Simulation summary

## La2Sb (I4/mmm)
LDA results
density of states within about 0.2 eV of the Fermi level: 1.399 states/eV per atom

## NbWS3Te (P3m1)
LDA results
density of states within about 0.2 eV of the Fermi level: 0.745 states/eV per atom

## TaS2, 2D sheet
PW91 results
density of states within about 0.2 eV of the Fermi level: 0.769 states/eV per atom

## CuTiO2 (R-3m)
PBEsol results
density of states within about 0.2 eV of the Fermi level: 0.561 states/eV per atom
mean Fermi velocity: 3.043 10⁵ m/s

## TaVN2 (P4/mmm)
PBE results
density of states within about 0.2 eV of the Fermi level: 0.769 states/eV per atom
mean Fermi velocity: 4.662 10⁵ m/s

## AuGa3 (P6_3/mmc)
PBE+D4 results
remark: doubtful
density of states within about 0.2 eV of the Fermi level: 0.336 states/eV per atom

## Ti3Co3Ge2Si (P-62m), biaxially strained by -1% in the (0001) plane
PBE results
remark: doubtful: the average over energy may be far from the value at the Fermi level itself, and can even change the other way
density of states within about 0.2 eV of the Fermi level: 0.789 states/eV per atom

## NbWS2Se2, sheet, +0.75% biaxial strain in its plane
r2SCAN+rVV10 results
density of states within about 0.2 eV of the Fermi level: 0.536 states/eV per atom

## CoCu (C2/m), ε = +1.6% along [100], all other strain components zero
PBE results
remark: doubtful: the average over energy may be far from the value at the Fermi level itself, and can even change the other way
density of states within about 0.2 eV of the Fermi level: 1.019 states/eV per atom
mean Fermi velocity: 2.547 10⁵ m/s
spin polarisation near the Fermi level: -67.04 %

## rock salt TaC (Fm-3m), -2% [111] uniaxial strain
PBEsol results
density of states within about 0.2 eV of the Fermi level: 0.307 states/eV per atom
mean Fermi velocity: 9.604 10⁵ m/s
energy relative to the unstrained cell: 5.967 meV/atom
uniaxial stress, positive in tension: -8.854 GPa

## beta-LiAl (Fd-3m), +1% biaxial strain in the (111) plane
r²SCAN results
density of states within about 0.2 eV of the Fermi level: 0.136 states/eV per atom
energy relative to the unstrained cell: 1.281 meV/atom
mean in-plane stress, positive in tension: 1.279 GPa

## Hf2V2GeSi (P4mm)
PBE results
density of states within about 0.2 eV of the Fermi level: 0.442 states/eV per atom

## VMoN2 (R-3m), with the lattice vectors of TiMoN2
LDA results
density of states within about 0.2 eV of the Fermi level: 0.835 states/eV per atom
mean Fermi velocity: 4.021 10⁵ m/s

## rock-salt TiC (Fm-3m)
optB88-vdW results
density of states within about 0.2 eV of the Fermi level: 0.148 states/eV per atom
shear modulus (Hill average): 181.4 GPa
Young's modulus (Hill average): 439.6 GPa
elastic constant C11: 518.3 GPa
elastic constant C12: 122.1 GPa
elastic constant C44: 171.1 GPa
expt.: shear modulus 183 GPa (polycrystal, 298 K), Young's modulus 440 GPa, C11 500 GPa (cubic, single crystal, 298 K), C12 113 GPa (NaCl structure), C44 175 GPa (NaCl structure)

## TiWN (Cm)
r²SCAN results
density of states within about 0.2 eV of the Fermi level: 0.337 states/eV per atom

## HfMo2C2Si (P3m1), with the lattice vectors of HfTa2C2Si
r²SCAN results
density of states within about 0.2 eV of the Fermi level: 0.782 states/eV per atom